{"compound": "Ag1 In1 Se1 Te1", "space_group": "#24", "method": "r²SCAN", "shear modulus μ [GPa]": 14, "E [GPa]": 37}
{"compound": "Ge3 Si1 Ti4", "space_group": "#11", "method": "r²SCAN", "shear modulus μ [GPa]": 85, "E [GPa]": 211}
{"compound": "C15b Laves phase CaMgNi4", "method": "r²SCAN", "shear modulus μ [GPa]": 56, "E [GPa]": 144}
{"compound": "Sr2PdZn", "space_group": "R3m", "method": "r2SCAN+rVV10", "shear modulus μ [GPa]": 10, "E [GPa]": 28}
{"compound": "Al2 As1 P1", "space_group": "#115", "method": "r²SCAN", "shear modulus μ [GPa]": 48, "E [GPa]": 121}
{"compound": "As2 Mo1 O6", "space_group": "#42", "method": "r2SCAN+rVV10", "shear modulus μ [GPa]": 42, "E [GPa]": 102}
{"compound": "pseudocubic Si3P4", "space_group": "#215", "method": "r²SCAN", "shear modulus μ [GPa]": 62, "E [GPa]": 146}
{"compound": "Ca7Cu16MoS16", "space_group": "C2/m", "method": "r²SCAN", "shear modulus μ [GPa]": 36, "E [GPa]": 94}
{"compound": "Ca2 H1 Sb1", "space_group": "#129", "method": "r2SCAN+rVV10", "shear modulus μ [GPa]": 35, "E [GPa]": 84}
{"compound": "Cs2 H12 N6 Sn1", "space_group": "#147", "method": "r2SCAN+rVV10", "shear modulus μ [GPa]": 10, "E [GPa]": 26}
{"compound": "B1 Cu2 In1 S4", "space_group": "#121", "method": "r²SCAN", "shear modulus μ [GPa]": 40, "E [GPa]": 106}
{"compound": "Ta4BTe8", "space_group": "Pbam", "method": "r2SCAN+rVV10", "shear modulus μ [GPa]": 29, "E [GPa]": 65}
{"compound": "Mn3 Ta1", "space_group": "#156", "method": "r²SCAN", "shear modulus μ [GPa]": 103, "E [GPa]": 234}
{"compound": "Ga1 Gd1", "space_group": "#63", "method": "r²SCAN", "shear modulus μ [GPa]": 40, "E [GPa]": 100}
{"compound": "Ca7 Ir16 O48 Ti1", "space_group": "#12", "method": "r²SCAN", "shear modulus μ [GPa]": 51, "E [GPa]": 136}
{"compound": "Ge7 Sn24 Te32 V1", "space_group": "#160", "method": "r2SCAN+rVV10", "shear modulus μ [GPa]": 23, "E [GPa]": 58}